Computed values

tetragonal Mo₄Ru₃ (I4/mmm), in the W₃Mo₄ lattice; GGA-PBEsol; elastic modulus C33: 218.8 GPa; elastic modulus C44: 65.49 GPa; Poisson's ratio from the Hill-averaged bulk and shear moduli: 0.397; polycrystalline longitudinal elastic wave velocity v_l: 5.043 km/s; transverse elastic wave velocity in the polycrystal: 2.084 km/s; Debye temperature from elastic constants: 281.7 K